Calculated properties

At the HSE06 hybrid DFT level, Zn on Si's site next to interstitial H in diamond cubic Si (space group Fd-3m) (charge 0, spin 1/2, about C1 symmetry, nucleus: Si with 4 Si at 2.35 to 2.36 Å, 3.76 Å from the atom with the most spin) (remark: probably depends on the cell's size; the isotropic part lacks core polarization) shows an isotropic part of the ²⁹Si hyperfine tensor of -7.88 MHz and a ²⁹Si anisotropic hyperfine parameter b (with A∥ = a + 2b) of -3.86 MHz.